DFT results

With HSE06 hybrid DFT, we obtain for Ba3ScFe2O9 (space group P-3m1) a density of states within about 0.4 eV of the Fermi level of 0.121 states/eV per atom, a spin polarisation near the Fermi level of 89.96 % and a largest spin moment on one atom of 3.376 μB. Calculations on a C substitutional on P in Ti2PBi (space group P63/mmc) (1 in 8) with r2SCAN meta-GGA yield a density of states within about 0.4 eV of the Fermi level of 0.566 states/eV per atom. Calculations on a Zn substitutional on Al in Ca2LaAlN (space group P2/m) (1 in 6) with r2SCAN+rVV10 yield a density of states within about 0.4 eV of the Fermi level of 0.718 states/eV per atom. With BEEF-vdW, we obtain for a Hf substitutional on Sc in ScZr4In (space group C2/m) (1 in 6) a density of states within about 0.4 eV of the Fermi level of 1.205 states/eV per atom. With PBEsol+SOC, we obtain for SrRh2O6 (space group P-31m) a density of states within about 0.4 eV of the Fermi level of 0.771 states/eV per atom, a largest spin moment on one atom of 0.506 μB and a largest orbital moment on one atom, in size of 0.011 μB. With r2SCAN+D3(BJ), we obtain for neutral Nb on the Mo site (next to 3 C and 3 N) in NbMo3C2N2 (space group P-6m2) (32-atom cell) a density of states within about 0.4 eV of the Fermi level of 0.251 states/eV per atom. Calculations on Sc2SeS (space group P63/mmc) with r2SCAN+rVV10+SOC yield a density of states within about 0.4 eV of the Fermi level of 0.385 states/eV per atom. Calculations on neutral C at an interstitial site in CaMg8Y3 (space group P3m1) (36-atom cell) with DFT-LDA yield a density of states within about 0.4 eV of the Fermi level of 0.909 states/eV per atom. Calculations on Ni substituting for Cu in AuCu2InSn4 (space group P-3m1) (1 in 8) with SCAN yield a density of states within about 0.4 eV of the Fermi level of 0.409 states/eV per atom. With r2SCAN+D3(BJ), we obtain for neutral S on the Pt site (site 2 of 3) in VPt3SSe7 (space group Pm) (24-atom cell) a density of states within about 0.4 eV of the Fermi level of 0.251 states/eV per atom, a spin polarisation near the Fermi level of 44.66 %, a net spin moment of the cell of 2.782 μB and a largest spin moment on one atom of 1.556 μB. Calculations on Si substituting for Ga in La2Ga2Sn (space group P4/mbm) (1 in 12) with r2SCAN+SOC yield a density of states within about 0.4 eV of the Fermi level of 0.516 states/eV per atom. With HSE06 hybrid DFT, we obtain for a neutral Co vacancy (site 3 of 3) in Co3Pt (space group I4/mmm) (32-atom cell) (remark: doubtful: the cells may be in different spin or electronic states, so their differences needn't come from the stated change) a density of states within about 0.4 eV of the Fermi level of 0.274 states/eV per atom, a spin polarisation near the Fermi level of -30.70 %, a net spin moment of the cell of 50.14 μB and a largest spin moment on one atom of 2.293 μB. With MGGAC, we obtain for MgLa3Al2 (space group P-3m1) a density of states within about 0.4 eV of the Fermi level of 0.585 states/eV per atom. Calculations on a Fe substitutional on vanadium (site 1 of 3) in TiTa2V3C3 (space group P3m1) (1 in 12) with rMS-RPBEl yield a density of states within about 0.4 eV of the Fermi level of 0.568 states/eV per atom. Calculations on Cl substituting for S (next to 1 Mo and 2 Ti) in TiMo3S2Se6 (space group Cm) (1 in 4) with rVV10 yield a density of states within about 0.4 eV of the Fermi level of 0.319 states/eV per atom. Calculations on Y3Ir2Pd (space group Cmmm) with r2SCAN+SOC yield a density of states within about 0.4 eV of the Fermi level of 0.431 states/eV per atom.